[transition-state theory on r2SCAN+rVV10] Si(100)-(2×1), with one Cl on each dimer atom, etch step (*Ge)SiCl3 + *Ge-Cl → *Ge-*Ge + SiCl4(g) (SiCl4 leaving, with a neighbour's Cl; once the site has reacted with 2 Cl2; Ge in place of three of the site's Si neighbours), 1.18 nm² cell (remark: this method missed its lab check on barriers; includes the strain of a crowded layer): log10 k for crossing the barrier at 25 °C (k in s⁻¹) = 6.4, log10 k for crossing the barrier at 250 °C (k in s⁻¹) = 9.3, log10 k for crossing the barrier at 600 °C (k in s⁻¹) = 10.8
[transition-state theory on HSE06-D3(BJ)//r2SCAN+rVV10] hydroxylated α-cristobalite SiO2(101) with 4.9 single silanols per nm², reaction O-H* + WF6 → O-WF5* + HF (first ligand exchange), 1.63 nm² simulation cell (remark: r2SCAN+rVV10 missed its lab check on barriers): log k (base 10, s⁻¹) referenced to the adsorbed state, T = 300 °C = 3.6, log k (base 10, s⁻¹) referenced to the adsorbed state, T = 400 °C = 4.6
[transition-state theory on ωB97M-V//r2SCAN+rVV10 with a CCSD(T) cluster correction] otherwise H-covered Ge/Si(001)-(2×1) with 1 ML Ge, reaction Cl* + H* → HCl(g) (recombinative desorption; both atoms leave one Ge atom) with both atoms from the first of two neighbouring top atoms that aren't dimerised (GeH-Cl and GeH-H), 2.36 nm² simulation cell (remark: r2SCAN+rVV10 missed its lab check on barriers): log10 k (k in s⁻¹) at 400 °C = -1.7, log10 k (k in s⁻¹) at 600 °C = 1.9, log10 k (k in s⁻¹) at 800 °C = 4.2, log10 k (k in s⁻¹) at 1000 °C = 5.7